{"compound": "anatase-type TiO₂ containing 1 oxygen vacancy and 2 Ti-site Bi for every 8 formula units", "system": "lowest arrangement found, stress-free, space group P-1, the ideal anatase cell's axes a ≤ b", "method": "DFT (LDA)", "remark": "the same calculation in r2SCAN+rVV10 missed its lab check; the anatase cell is probably only metastable", "wavenumber of the soft transverse optical phonon polarised along a [cm^-1]": 247, "b-axis soft-mode frequency [cm^-1]": 120, "soft-mode wavenumber along c [cm^-1]": 110, "soft-mode dielectric strength normalised to the sum over all polar phonons (E ∥ a)": 0.16, "fraction of the b-axis ionic permittivity due to the soft mode": 0.16, "Δε_soft/ε_ion along c": 0.18}
{"compound": "clean β-Si₃N₄(0001) surface", "system": "C atom (bonded to 3 H and Al, and to Si of the surface; one of 2 alike) of intact adsorbed AlMe3, coverage 0.67 per nm²", "method": "r2SCAN+rVV10", "remark": "the surface is metastable, as it has a lower form; at best metastable, as a reacted form is lower", "minimum bond distance r_min(C–H) [Å]": 1.09, "longest C–H bond [Å]": 1.12, "d(C–Al) [Å]": 2.14, "adsorbate–surface C–Si bond length [Å]": 1.95, "height along the surface normal, measured from the adsorbate-free slab's topmost heavy atom [Å]": 1.4}
{"compound": "perovskite LaScO3", "system": "(001) film at +1% biaxial strain, space group P21/m, pseudocubic axes a ≤ b", "method": "DFT (PBEsol)", "remark": "not checked against measurements", "a-axis lattice constant [Å]": 4.067, "unit-cell dimension b [Å]": 4.067, "c [Å]": 3.999, "V/Z [Å^3]": 66.14, "average M–X–M angle between connected octahedra [deg]": 147.8, "maximum deviation of the cell angles from 90° [deg]": 1.3}
{"compound": "AlMo₃", "space_group": "#223", "method": "DFT (r2SCAN)", "remark": "not checked against measurements", "ballistic conductance per cross-sectional area of the bulk crystal for [12̄1] transport at 300 K [×10¹⁵ S/m²]": 0.520}
{"compound": "reaction HfCl₃Br(g) → HfCl₂Br(g) + Cl(g)", "method": "ωB97M-V//ωB97X-D3(BJ)", "remark": "not checked against measurements", "bond dissociation energy at 0 K [eV]": 5.22}
{"compound": "IGZO (InGaZnO₄)", "space_group": "#10", "system": "gallium-site manganese, Ga and Zn ordered in rows, charge 0, spin 2, about Cs symmetry, nucleus: In with 6 O at 2.15 to 2.27 Å, 3.66 Å from the atom with the most spin", "method": "r2SCAN on HSE06 geometries", "remark": "the isotropic part lacks core polarization", "indium-115 isotropic HFC constant [MHz]": 10.9, "axial component of the ¹¹⁵In hyperfine tensor, (A∥ − a_iso)/2 [MHz]": 0.73}
{"compound": "pseudomorphic Ti on Hf(0001)", "method": "RPBE", "remark": "the same calculation in r2SCAN+rVV10 missed its lab check on wetting; the slab's magnetism may be an artefact", "energy per atom to add ML 1, referenced to strain-free bulk metal (negative if wetting) [eV]": 0.14, "energy per atom to add ML 2, referenced to strain-free bulk metal [eV]": 0.12, "energy per atom to add ML 3, referenced to strain-free bulk metal [eV]": 0.15, "change in surface energy on adding the first monolayer, relative to the bulk metal [J/m²]": 0.25, "Eb per atom at 1 ML vs. free atoms (positive = bound) [eV]": 4.67, "energy per film atom to move the first monolayer from on top of the substrate to just below its top layer [eV]": -0.03}
{"compound": "gaseous Mo(NH2)⁻", "system": "quintet, anion of: amidomolybdenum", "method": "B2GP-PLYP-D3(BJ)//ωB97X-D3(BJ)", "spin-state electronic energy gap (septet minus quintet) [eV]": 0.32}
{"compound": "bare TiN(100)", "system": "reaction phenol → C6H5O* + H* (by C-H scission, with the H going to the surface's N), 1.16 nm² cell", "method": "optB88-vdW//r2SCAN+rVV10", "remark": "not checked against measurements", "final-state energy with products adsorbed, relative to reactants at infinite separation [eV]": 0.11}
{"compound": "polar orthorhombic (space group No. 29, Pca2_1) Hf₀.₅Zr₀.₅O₂ containing Nb on 12.5% of cation sites and compensating cation-site vacancies on 3.12% of cation sites", "system": "stress-free, one quasi-random Zr14Hf13Nb4O64 cell, lowest unconstrained path found for polarization reversal in 32 formula units", "method": "r2SCAN+rVV10", "transition-state cell volume normalized per cation site [Å^3]": 33.51, "calculated band gap (at the transition state) [eV]": 3.53}
{"compound": "gas-phase reaction Ni(Me-amd)2 → NiH(Me-amd) + CH3NC(CH3)NCH2", "system": "Me-amd: N,N'-dimethylacetamidinate", "method": "optB88-vdW//ωB97M-V", "remark": "the same calculation in ωB97M-V missed its lab check on main-group barriers; the saddle lies below the separated products; a bond opens before this saddle, over an unknown barrier; the products need a change of spin", "one-step enthalpy of activation, 298 K [kJ/mol]": 100.0}
{"compound": "bare (0001) face of ruthenium", "system": "methoxo(methyl)bis(methylcyclopentadienyl)hafnium adsorbed on a full inhibitor layer of 3-hexyne (bound by hexyne → C6H9* + ½ H2; 3.2 per nm²), 1.57 nm² cell", "method": "transition-state theory on optB88-vdW//r2SCAN+rVV10", "remark": "not checked against measurements; with estimated vibrations", "activation energy for molecular desorption from the Arrhenius equation at 250 °C [eV]": 0.82, "log10(k_des/s⁻¹) for molecular desorption at 150 °C": 8.9, "log10(k_des/s⁻¹) for molecular desorption at 250 °C": 10.8, "log10(k_des/s⁻¹) for molecular desorption at 350 °C": 12.1}
{"compound": "the reaction HCl* → Cl* + H* on Si-terminated tetragonal MoSi2(112) precovered with 9.7 N per nm²", "system": "1.24 nm² cell", "method": "rev-vdW-DF2", "remark": "this method missed its lab check on clean surfaces' barriers; the layer has a lower arrangement that the search missed; the barrier may be too high, as the path starts above the reactants' lowest state; the surface itself rearranges; may include a further rebuilding of the surface", "TS energy vs. gas-phase reactant [eV]": 0.16, "change in apparent activation energy relative to the clean surface, both measured from the gas phase [eV]": 0.22}
{"compound": "a 4-atom Pt cluster on bare cubic TaN(100), distorted", "method": "DFT (PBEsol)", "remark": "a soft, vacancy-free slab, unlike the real crystal; the same calculation in r2SCAN+rVV10 missed its lab check; reactions weren't searched for, so a lower one may exist", "energy of the configuration with broken surface bonds relative to the lowest-energy intact one [eV]": -0.89}
{"compound": "F on O's site in amorphous In-Ga-Zn oxide (In:Ga:Zn = 3:1:1)", "system": "at an O site originally bonded to Ga at 1.85 Å, Ga at 1.95 Å, In at 2.16 Å", "method": "DD-PBE0", "remark": "a learned potential made the glass; not checked against measurements; one site in one model", "transition level (-/+) below Ec [eV]": -1.23}
{"compound": "HfZrO4", "space_group": "Pc", "system": "Cu on Hf's site, polar orthorhombic phase, Hf and Zr in alternate (001) planes, charge 0, spin 3/2, about C1 symmetry, nucleus: Zr with 7 O at 2.03 to 2.29 Å, 3.62 Å from the atom with the most spin", "method": "PBEsol on HSE06 geometries", "remark": "not checked against measurements; a lower, rearranged state exists; the sign means little, as η is near 1", "⁹¹Zr quadrupole coupling constant CQ [MHz]": -20.5}
{"compound": "Si₀.₅Ge₀.₅(100)-(2×1):H surface (one H per dimer atom)", "system": "reaction Si-H* + HfCl4 → Si-HfCl3* + HCl (ligand exchange on a hydrogen-ended surface), 1.22 nm² cell", "method": "transition-state theory on rev-vdW-DF2//r2SCAN+rVV10", "remark": "not checked against measurements; one random arrangement of the alloy; the products lie above the transition state", "log10 k_ads→TS (k in s⁻¹) at 300 °C": -0.5, "log10 k_ads→TS (k in s⁻¹) at 400 °C": 1.6}
{"compound": "amorphous Ga-Zn mixed oxide with a molar Ga-to-Zn ratio of 1:1", "system": "O atom (bonded to 1 Ga and 3 Zn; 3.55 Å from the defect) at an O vacancy holding two H (charge +2; as one H on metal and a hydroxyl; the missing O was bonded to 2 Ga and 1 Zn; nearest metals Ga at 1.7 Å, Ga at 2.1 Å, Zn at 2.2 Å, Zn at 3.3 Å and Zn at 3.5 Å)", "method": "DFT (r2SCAN)", "remark": "such values missed their lab check; a learned potential made the glass; the sign means little, as η is near 1", "¹⁷O quadrupole coupling constant (C_Q) [MHz]": 3.18, "EFG asymmetry parameter η": 0.90}
{"compound": "the gas-phase ion-pair formation e⁻ + SeCl(NHMe) → SeCl⁻ + NHMe⁺ (rearranged) + e⁻", "method": "ωB97M-V//ωB97X-D3(BJ)", "remark": "not checked against measurements", "thermochemical reaction threshold ΔE(0 K) [eV]": 6.01}
{"compound": "interfacial C in the Ru(0001)/two-layer graphene coincidence supercell", "system": "one solute atom per 0.82 nm², matched at 13:16 surface cells, rotated by 13.9°, graphene strained by -1% and -1%", "method": "r2SCAN+rVV10", "remark": "the same calculation in r2SCAN missed its lab check; an idealized interface, with no sites tried inside the graphene; may not be fully relaxed", "effect of solute on work of separation, per solute atom, Rice-Wang (positive = cohesion-enhancing, negative = embrittling), Ru-side fracture surface carrying the solute [eV]": -1.50, "change in work of separation per unit area (solute on the Ru fracture surface) [J/m²]": -0.29}
{"compound": "CH₂CHCH₂-precovered Mo(110) (2.7 CH₂CHCH₂ per nm²) with adsorbed CH₂CH₂OH", "system": "1.12 nm² cell", "method": "rev-vdW-DF2", "q_ads (Bader) [e]": -0.53, "adsorbate-induced work function change [eV]": -0.45, "highest unscaled harmonic adsorbate frequency ω_max [cm^-1]": 3581}
{"compound": "Ti(CH3C(CH2)CH3)CpCl2 adsorbed on Al-terminated Al3Ti(110)", "method": "rev-vdW-DF2", "remark": "some starts fell apart, so it may be short-lived", "max. Ti-Cl bond length (adsorbate) [Å]": 2.48}
{"compound": "2H-WSe₂ (P63/mmc) with 6.25% of the Se atoms replaced by As (2.0×10²¹ cm⁻³)", "system": "bulk layered crystal, periodic array of neutral dopants, at the undoped r2SCAN+rVV10 lattice, no spin-orbit coupling", "method": "HSE06 on r2SCAN+rVV10 geometries", "remark": "not checked against measurements", "p/NA": 1, "calculated EC − EV of the undoped host [eV]": 1.496}
{"compound": "chlorine-terminated Si(110) surface", "system": "reaction GeH4(g) + Cl* → H* + GeH3Cl(g) (exchange with a surface group; the two bonds swap partners) at a surface Si atom, 1.25 nm² cell", "method": "RPBE//r2SCAN+rVV10", "remark": "not checked against measurements; includes the strain of a crowded layer", "energy of adsorption before reaction, with negative values for bound states [eV]": 0.09, "reaction energy with both reactants and products at infinite separation [eV]": -0.61, "energy of the adsorbed products relative to the separated reactants, before desorption [eV]": -0.47, "energy cost of desorbing the gaseous product from the surface [eV]": -0.14}
{"compound": "NHN adsorbed on Pt(111)", "method": "rev-vdW-DF2", "q_ads (Bader) [e]": -0.15, "work-function difference between the surface with and without the adsorbate, one adsorbate per 1.29 nm² [eV]": -0.53, "highest unscaled harmonic adsorbate frequency ω_max [cm^-1]": 3255}
{"compound": "2-atom Rh cluster on chlorinated monoclinic HfO2(-111), with 2.3 terminal Cl and 6.9 bridging Cl per nm²", "system": "lowest form found, including any reaction with the surface", "method": "rev-vdW-DF2", "remark": "the same calculation in r2SCAN+rVV10 missed its lab check; may include a change of the surface itself; an atom lies within the surface; it reacts with the surface, and a lower structure may well be missing", "cluster binding energy per atom vs. separated adatoms on the surface (positive = bound) [eV]": 0.55}
{"compound": "a-Ga₂O₃", "system": "O atom (bonded to 3 Ga; 3.24 Å from the defect) at interstitial H (charge +1; as a hydroxyl; nearest metals Ga at 2.4 Å, Ga at 2.5 Å, Ga at 2.5 Å, Ga at 2.7 Å and Ga at 2.8 Å)", "method": "HSE06 on r2SCAN geometries", "remark": "such values missed their lab check; a learned potential made the glass", "¹⁷O quadrupole coupling constant (C_Q) [MHz]": 5.92}
{"compound": "substitutional Ge at the Si site 4.9 Å below the Ni/Si-terminated NiSi(111) surface", "system": "axes b < a < c", "method": "rev-vdW-DF2", "remark": "this method missed its lab check on pure metals", "substitution energy of Ge for Si relative to bulk Ge and bulk Si [eV]": 0.46}
{"compound": "WOCl₄⁻ formation from gaseous WOCl₄(OH₂) by electron-induced dipolar dissociation with loss of H₂O⁺", "method": "PBE0-D3(BJ)//ωB97X-D3(BJ)", "remark": "not checked against measurements", "thermochemical reaction threshold ΔE(0 K) [eV]": 9.41}
{"compound": "iridium (Ir)", "space_group": "#225", "system": "substrate-free layer, 1.11 nm thick, parallel to the (111) plane, 5 atomic layers, with 7.8 Cl atoms/nm² adsorbed in an ordered layer on the top face, 300 K, current along [1-21]", "method": "PBEsol on rescaled r2SCAN geometries", "remark": "not checked against measurements; the adsorbed atoms are so close that they probably repel and overlap", "ballistic conductance per unit width [G₀/nm]": 22.0, "ballistic conductance per unit cross-sectional area [×10¹⁵ S/m²]": 1.54, "(G_bal/A)/(G_bal/A)_bulk": 0.762, "σ/σ_bulk (same constant τ)": 0.543, "ballistic conductance normalized to the clean-film value in the same crystallographic direction": 0.864}
{"compound": "pre-reaction complex of the gas-phase oxidative addition Co(CO)₃ + SiH₂Cl₂ → CoH(SiHCl₂)(CO)₃", "system": "doublet", "method": "ωB97X-D3(BJ)", "S − S(separated reactants) at 298 K and 1 bar [J/(mol K)]": -161.9, "cobalt–chlorine interatomic distance for the additional bond joining the reactants [Å]": 2.20, "Mayer bond order for the additional inter-reactant Co-Cl bond": 0.76, "Hirshfeld group charge Q of the atoms originating from the first reactant [e]": 0.27, "Nα − Nβ on the first reactant fragment": 1.04}
{"compound": "gaseous YBr", "system": "name: yttrium monobromide", "method": "binary-encounter-Bethe (BEB) theory on Hartree-Fock orbitals with an ωB97M-V threshold", "remark": "not checked against measurements; Hartree-Fock's electronic state may differ from DFT's", "maximum total electron-impact ionization cross section [Å²]": 10.3, "E(σ_max) for electron-impact ionization [eV]": 48}